Simulation summary

a P vacancy with added F near the interface of Al2O3 on In-terminated InP(001), 2.0 Å into the InP from interface 1, the upper cation-terminated (001) face of InP against Al2O3; hybrid DFT (HSE06) (remark: one site in one model; includes a wider rearrangement of the stack; its depth differs with its charge; this method missed its lab check); ε(+2/0) − E<sub>VBM</sub>, InP: 0.42 eV